## MoCr3Rh4 (I4/mmm), (100) surface, 3.7 Å film
PBEsol+SOC results
remark: not the ground state; doubtful
E_surf: 3.02 J/m^2

## YLuO3 (R-3), (0001) surface, 14.9 Å film
MACE-MPA-0 (machine-learned potential) results
E_surf: 1.39 J/m^2

## AuNiSb (gold nickel antimonide) (#216), (110) face, film 10.6 angstroms in thickness
HISS+SOC results
remark: doubtful: it includes the strain energy of another functional's geometry
E_surf: 0.99 J/m^2

## intermetallic PdAuCuSn2(11-20) surface (#156), film 4.4 angstroms in thickness
PBEsol results
E_surf: 0.77 J/m^2

## HfNbSn (I4/mmm), (001) surface, 15.2 Å film
PBEsol results
E_surf: 1.28 J/m^2

## intermetallic LaIr2Al2(100) surface (#129), film 10.7 angstroms in thickness
optB88-vdW results
remark: doubtful: it includes the strain energy of another functional's geometry
E_surf: 1.68 J/m^2

## intermetallic FrPbBi(010) surface (#44), film 7.2 angstroms in thickness
optPBE-vdW results
E_surf: 0.24 J/m^2

## In4AlPSb4(010) surface (#44), film 11.2 angstroms in thickness
r²SCAN+SOC results
remark: doubtful: it includes the strain energy of another functional's geometry
E_surf: 0.48 J/m^2